According to HSE12+SOC, the (100) face of PtSi2 (space group Pnnm, No. 58) (11.3 Å film) has a density of states N(E) averaged over approximately EF ± 0.2 eV of 0.291 states/eV per atom.